Calculated properties

With OFR2, we obtain for Sr$_7$TaO$_8$ (I4/mmm, no. 139) (far pair) (remark: doubtful: it includes the strain energy of another functional's geometry) a defect–defect interaction energy (negative if attractive) of -1.494 eV.

With vdW-DF2, we obtain for a (10$\bar{1}$0)-oriented Sr$_2$Mg$_6$Sn$_3$ surface (P$\bar{6}$2m, no. 189) (22.4 Å film) (remark: doubtful: it includes the strain energy of another functional's geometry) a surface formation energy of 0.56 J/m2.

Calculations on Ca$_2$AuAg (Fm$\bar{3}$m, no. 225) with r²SCAN yield a cell length a of 7.274 angstrom.

Calculations on the (110) surface of HfRuSb (F-43m) (13.2 Å film) with HSE06 (remark: doubtful: it includes the strain energy of another functional's geometry) yield a surface formation energy of 1.50 J/m2.